{"compound": "In2GaAl2P5", "space_group": "R3m", "system": "+2.4% uniaxial strain along [1-100]", "method": "DFT (r2SCAN)", "elastic strain energy [meV per atom]": 4.626, "uniaxial normal stress (compression negative) [GPa]": 2.759}
{"compound": "TaW", "space_group": "Cmmm", "system": "+3% uniaxial strain along [100]", "method": "EAM (force field)", "elastic strain energy [meV per atom]": 10.07, "uniaxial normal stress (compression negative) [GPa]": 6.273}
{"compound": "Sc", "space_group": "R-3m", "system": "+2% biaxial strain in the (0001) plane, other dimensions held", "method": "PET-MAD-S 1.6 (machine-learned potential)", "elastic strain energy [meV per atom]": 7.473, "half-trace of the in-plane stress tensor (compression negative) [GPa]": 2.308}
{"compound": "SnSi5C6", "space_group": "P3m1", "system": "-2.4% biaxial strain in the (0001) plane", "method": "DFT-PBEsol", "elastic strain energy [meV per atom]": 22.24, "half-trace of the in-plane stress tensor (compression negative) [GPa]": -13.74}
{"compound": "CeLaZn4", "space_group": "Imm2", "system": "-0.75% biaxial strain in the (001) plane", "method": "MACE-MPA-0 (machine-learned potential)", "elastic strain energy [meV per atom]": 0.521, "half-trace of the in-plane stress tensor (compression negative) [GPa]": -0.506}
{"compound": "SiO2", "space_group": "Cmcm", "system": "+0.5% biaxial strain in the (100) plane", "method": "non-SCC DFTB (tight binding)", "elastic strain energy [meV per atom]": 0.275, "half-trace of the in-plane stress tensor (compression negative) [GPa]": 0.502}
{"compound": "Ge3Si13", "space_group": "Cm", "system": "-1% uniaxial strain along [100]", "method": "Tersoff (force field)", "elastic strain energy [meV per atom]": 1.041, "uniaxial normal stress (compression negative) [GPa]": -1.637}
{"compound": "Mo4S5SeTe2", "space_group": "P3m1", "system": "-4.5% biaxial strain in the (0001) plane, other dimensions held", "method": "rev-vdW-DF2", "elastic strain energy [meV per atom]": 66.90, "half-trace of the in-plane stress tensor (compression negative) [GPa]": -12.95}
{"compound": "3C-SiC", "space_group": "F-43m", "system": "-0.5% biaxial strain in the (001) plane", "method": "DFT-PBEsol", "elastic strain energy [meV per atom]": 0.718, "half-trace of the in-plane stress tensor (compression negative) [GPa]": -2.186}
{"compound": "CaMgCl4", "space_group": "C2/m", "system": "+1% uniaxial strain along [010]", "method": "PBE+D3", "elastic strain energy [meV per atom]": 0.341, "uniaxial normal stress (compression negative) [GPa]": 0.440}
{"compound": "WMoO6", "system": "two-dimensional structure, +1% biaxial strain in its plane", "method": "DFT-PBE", "elastic strain energy [meV per atom]": 2.830, "average in-plane stress (tensile positive) [N/m]": 2.859}
{"compound": "CsErSe4", "space_group": "P4/nbm", "system": "-1.6% uniaxial strain along [001]", "method": "SevenNet-l3i5 (machine-learned potential)", "remark": "not the ground state", "elastic strain energy [meV per atom]": 0.923, "uniaxial normal stress (compression negative) [GPa]": -0.617}
{"compound": "CdZn3Se3Te", "space_group": "Cm", "system": "-1.2% uniaxial strain along [010]", "method": "DFT-PBEsol", "elastic strain energy [meV per atom]": 0.787, "uniaxial normal stress (compression negative) [GPa]": -0.761}
{"compound": "ZnSc2O4", "space_group": "Fd-3m", "system": "-2% biaxial strain in the (001) plane", "method": "PET-OMAD-S (machine-learned potential)", "elastic strain energy [meV per atom]": 7.038, "half-trace of the in-plane stress tensor (compression negative) [GPa]": -4.853}
{"compound": "SiGe", "space_group": "Ama2", "system": "+2% uniaxial strain along [010]", "method": "GFN1-xTB (tight binding)", "elastic strain energy [meV per atom]": 2.274, "uniaxial normal stress (compression negative) [GPa]": 1.602}
{"compound": "GeSiCSn", "space_group": "Pmn21", "system": "+1% uniaxial strain along [001]", "method": "DFT-PBEsol", "elastic strain energy [meV per atom]": 0.628, "uniaxial normal stress (compression negative) [GPa]": 1.182}
{"compound": "Y2O2Te", "space_group": "I4/mmm", "system": "+2% biaxial strain in the (001) plane, other dimensions held", "method": "CHGNet 0.3.0+D3(BJ) (machine-learned potential)", "elastic strain energy [meV per atom]": 10.10, "half-trace of the in-plane stress tensor (compression negative) [GPa]": 4.054}
{"compound": "MgO", "space_group": "Fm-3m", "system": "-2.4% uniaxial strain along [111], other dimensions held", "method": "DFT (LDA)", "elastic strain energy [meV per atom]": 6.643, "uniaxial normal stress (compression negative) [GPa]": -9.443}
{"compound": "Ge3Si3N8", "space_group": "P-6", "system": "-3% biaxial strain in the (0001) plane, other dimensions held", "method": "PET-OMat-S (machine-learned potential)", "elastic strain energy [meV per atom]": 32.72, "half-trace of the in-plane stress tensor (compression negative) [GPa]": -15.56}
{"compound": "HfTi3O8", "space_group": "Cmmm", "system": "+1.5% uniaxial strain along [010], other dimensions held", "method": "PET-OMat-S (machine-learned potential)", "elastic strain energy [meV per atom]": 3.162, "uniaxial normal stress (compression negative) [GPa]": 5.907}
{"compound": "MoWN2", "space_group": "P-6m2", "system": "+2.4% biaxial strain in the (10-10) plane, other dimensions held", "method": "PET-MAD-S 1.6 (machine-learned potential)", "elastic strain energy [meV per atom]": 25.11, "half-trace of the in-plane stress tensor (compression negative) [GPa]": 15.86}
{"compound": "WS2", "system": "sheet, -2% biaxial strain in its plane", "method": "GFN1-xTB (tight binding)", "elastic strain energy [meV per atom]": 10.79, "average in-plane stress (tensile positive) [N/m]": -3.031}
{"compound": "Ga5PAs4", "space_group": "R3m", "system": "+1% biaxial strain in the (0001) plane, other dimensions held", "method": "SevenNet-l3i5 (machine-learned potential)", "elastic strain energy [meV per atom]": 2.147, "half-trace of the in-plane stress tensor (compression negative) [GPa]": 1.459}
{"compound": "Fe2CoPd", "space_group": "P4/mmm", "system": "+0.8% uniaxial strain along [100]", "method": "EAM (force field)", "elastic strain energy [meV per atom]": 0.028, "uniaxial normal stress (compression negative) [GPa]": -0.085}
{"compound": "HfWTi3C5", "space_group": "R3m", "system": "-0.5% biaxial strain in the (0001) plane", "method": "PET-OMat-S (machine-learned potential)", "elastic strain energy [meV per atom]": 0.947, "half-trace of the in-plane stress tensor (compression negative) [GPa]": -2.793}
{"compound": "SrMnSbF", "space_group": "P4/nmm", "system": "-1.5% uniaxial strain along [001]", "method": "PET-OMat-S (machine-learned potential)", "remark": "doubtful: it relaxed to a cell whose proportions differ from the given one's by over 8%", "elastic strain energy [meV per atom]": 0.906, "uniaxial normal stress (compression negative) [GPa]": -0.760}
{"compound": "GeSi3O8", "space_group": "P3", "system": "+2% biaxial strain in the (10-10) plane, other dimensions held", "method": "DFT-PBE", "remark": "doubtful", "elastic strain energy [meV per atom]": 6.515}
{"compound": "Nb3W4", "space_group": "Cm", "system": "+3% shear strain between [010] and [001]", "method": "PET-OMat-S (machine-learned potential)", "elastic strain energy [meV per atom]": 4.151, "shear component of the stress tensor [GPa]": 2.625}
{"compound": "RbYOTe", "space_group": "Pmm2", "system": "-0.75% biaxial strain in the (001) plane", "method": "DFT-PBEsol", "elastic strain energy [meV per atom]": 0.638, "half-trace of the in-plane stress tensor (compression negative) [GPa]": -0.390}
{"compound": "rock-salt SnSe", "space_group": "Fm-3m", "system": "-1.2% biaxial strain in the (110) plane", "method": "rSCAN", "elastic strain energy [meV per atom]": 2.675, "half-trace of the in-plane stress tensor (compression negative) [GPa]": -1.308}
{"compound": "SnC", "space_group": "P63mc", "system": "-1.5% uniaxial strain along [1-100]", "method": "PET-OMat-S (machine-learned potential)", "elastic strain energy [meV per atom]": 2.625, "uniaxial normal stress (compression negative) [GPa]": -3.437}
{"compound": "ZrTiO4", "space_group": "Pmma", "system": "-3% biaxial strain in the (001) plane", "method": "PET-MAD-S 1.6 (machine-learned potential)", "elastic strain energy [meV per atom]": 18.90, "half-trace of the in-plane stress tensor (compression negative) [GPa]": -7.878}